DFT results

Compound & Symmetry & Case & Theory & Remark & Result \\
\hline
pristine TiN (100) facet & - & Cl atom (bonded to Ga, and to Ti of the surface) of intact adsorbed GaCl3, coverage 0.86 per nm² & r2SCAN on r2SCAN+rVV10 geometries & partly dissociated, with a bond stretched by over 18%; at best metastable, as a reacted form is lower & Q$_{Bader}$ of Cl (ground state) -0.66 e; Bader charge of Cl with the core hole (hole charge included) -0.02 e; Bader electrons gained by the adsorbate upon core-hole creation (overestimates the charge transfer) 0.47 \\
MoN & Pnma & Cl trapped at a vacancy of N, Cl next to 6 Mo and 7 N & DFT (r2SCAN) & - & Cl Bader charge -0.83 e; QTAIM atomic basin volume of Cl 13.2 Å^3 \\
chlorinated monoclinic HfO2(-111), with 2.3 terminal Cl and 6.9 bridging Cl per nm² & - & surface Cl atom (bonded to H and Hf; donating an H bond to Cl; 0.9 Å above the adsorbate-free surface's top heavy atom) beside reacted HF (split into F (on Hf) and H (on Cl)), coverage 0.76 per nm² & r2SCAN on r2SCAN+rVV10 geometries & other products may be lower & Q$_{Bader}$ of Cl (ground state) -0.42 e; Bader charge of Cl with the core hole (hole charge included) 0.18 e \\
bare (0001) surface of α-Al$_{2}$O$_{3}$ & - & Cl atom (bonded to Nb; Cl-Nb 2.37 Å) of intact adsorbed NbCl5, coverage 0.73 per nm² & r2SCAN on r2SCAN+rVV10 geometries & at best metastable, as a reacted form is lower; less sure, as electrons probably drifted into a level that the hole pulls down & Bader charge of Cl with the core hole (hole charge included) 0.06 e; Bader electrons gained by the adsorbate upon core-hole creation (overestimates the charge transfer) 0.25 \\
NbC & Fm-3m & Cl trapped at a vacancy of Nb, Cl next to 5 Nb and 9 C, host C displaced off the lattice sites & DFT (r2SCAN) & - & Cl Bader charge -0.78 e; QTAIM atomic basin volume of Cl 15.9 Å^3 \\
bare Ge(100) slab with p(2×2) dimer buckling & - & Cl atom (bonded to Si; Cl-Si 2.04 Å; one of 4 alike) of intact adsorbed Si2Cl6, coverage 0.78 per nm² & r2SCAN on r2SCAN+rVV10 geometries & at best metastable, as a reacted form is lower & Q$_{Bader}$ of Cl (ground state) -0.73 e; Bader charge of Cl with the core hole (hole charge included) 0.01 e; Bader electrons gained by the adsorbate upon core-hole creation (overestimates the charge transfer) 0.37; range (max − min) of Cl 2p3/2 shifts over like atoms in the initial-state approximation 0.36 eV \\
uncovered (111) face of copper & - & Cl atom (bonded to Al, and to Cu of the surface; one of 2 alike) of intact adsorbed AlMeCl2, coverage 1.14 per nm² & r2SCAN on r2SCAN+rVV10 geometries & - & Q$_{Bader}$ of Cl (ground state) -0.74 e; Bader charge of Cl with the core hole (hole charge included) -0.09 e; Bader electrons gained by the adsorbate upon core-hole creation (overestimates the charge transfer) 0.55 \\
hydroxylated α-cristobalite SiO$_{2}$(101) (single silanols, 4.9 OH/nm²) & - & Cl atom (in BCl; bonded to B; accepting an H bond from O) of the adsorbed product of the step O-H* + O-BCl2* → (O)2BCl* + HCl (earlier: BCl3 binds at O-H and loses Cl as HCl), coverage 0.61 per nm² & r2SCAN on r2SCAN+rVV10 geometries & the product may have lower forms & Q$_{Bader}$ of Cl (ground state) -0.71 e; Bader charge of Cl with the core hole (hole charge included) 0.07 e; Bader electrons gained by the adsorbate upon core-hole creation (overestimates the charge transfer) 0.19 \\
bare, unpassivated NiSi(010) (space group No. 62, Pnma setting, b shortest) & - & Cl atom (in Cl4W; bonded to W) of reacted WCl5 (split into Cl4W (on Ni and Si) and Cl (on Si)), coverage 0.89 per nm² & r2SCAN on r2SCAN+rVV10 geometries & the thin slab distorts; the surface is metastable, as it has a lower form; other products may be lower & Q$_{Bader}$ of Cl (ground state) -0.51 e \\